| Compound | Case | Functional | Remark | Result |
|---|---|---|---|---|
| hexagonal La2O3 | substitutional hydrogen impurity at the oxygen site, Wyckoff 1a site, coordinated by 6 La and 6 O, mean neighbour distance 2.94 Å | r2SCAN with HSE06 band edges | a further charge may be stable; this method missed its lab check | lowest stable charge state q 0.00 e |
| bare Ru(0001) | reaction HfCl4 → HfCl3* + Cl* at a full inhibitor layer of benzotriazole (bound by benzotriazole → C6H5N3*; 1.9 per nm²), 1.57 nm² cell | rev-vdW-DF2//r2SCAN+rVV10 | not checked against measurements | saddle-point energy relative to the isolated reactants -2.01 eV; activation energy from the adsorbed state 0.21 eV; inhibitor-induced shift in transition-state energy (inhibited minus uninhibited surface, each at its best site) 0.31 eV; E(adsorbed products) − E(separated reactants) -2.09 eV |